According to HSE06 on r2SCAN geometries, an O atom (bonded to 1 In and 2 Zn; 3.01 Å from the defect) at an O vacancy (charge 0; the missing O was bonded to 2 In, 1 Ga and 1 Zn; nearest metals Ga at 1.4 Å, In at 2.0 Å, Zn at 2.5 Å, In at 2.7 Å and Zn at 3.2 Å) in amorphous InGaZnO4 (remark: such values missed their lab check; a learned potential made the glass; the sign means little, as η is near 1) has a quadrupole coupling C_Q of ¹⁷O of 4.49 MHz.

According to HSE06 on r2SCAN geometries, an O atom (bonded to 1 Ga and 3 Zn; 3.86 Å from the defect) at an O vacancy (charge +2; the missing O was bonded to 1 Ga and 2 Zn; nearest metals Zn at 2.3 Å, Zn at 2.6 Å, Zn at 2.7 Å, Zn at 2.7 Å and Ga at 3.1 Å) in amorphous Ga-Zn-O with Ga:Zn = 1:5 (remark: such values missed their lab check; a learned potential made the glass; includes a lasting rearrangement of the glass) has a quadrupole coupling C_Q of ¹⁷O of -2.83 MHz.

According to LAK on r2SCAN geometries, an O atom (bonded to 2 In and 2 Zn; 2.61 Å from the defect) at interstitial H (charge -1; as H on metal; nearest metals Zn at 1.7 Å, In at 2.0 Å, Ga at 2.9 Å, Zn at 2.9 Å and Zn at 3.2 Å) in amorphous In-Ga-Zn oxide (In:Ga:Zn = 3:1:2) (remark: such values missed their lab check; a learned potential made the glass; usually not the lowest form at this charge) has a quadrupole coupling C_Q of ¹⁷O of -1.03 MHz.

At the HSE06 on r2SCAN geometries level, an O atom (bonded to 2 Ga and 1 Zn; 3.08 Å from the defect) at an O vacancy holding one H (charge +1; as H on metal; the missing O was bonded to 3 Ga; nearest metals Ga at 1.8 Å, Ga at 2.0 Å, Ga at 2.3 Å, Zn at 3.2 Å and Ga at 3.3 Å) in amorphous Ga-Zn-O with Ga:Zn = 2:1 (remark: such values missed their lab check; a learned potential made the glass) shows a quadrupole coupling C_Q of ¹⁷O of 4.86 MHz.